First-principles data

TeS2 [P-3m1] | rev-vdW-DF2 (remark: with spin-orbit coupling) | decomposition energy ΔE_d (compound minus competing phases): 40 meV per atom
Na4LiCu5O6F2 [No. 11] | r2SCAN | crystal density: 4.50 g cm⁻³ | decomposition energy ΔE_d (compound minus competing phases): 36 meV per atom | cohesive energy E_c: 3.92 eV/atom | DOS(E_F): 0.13 per eV per atom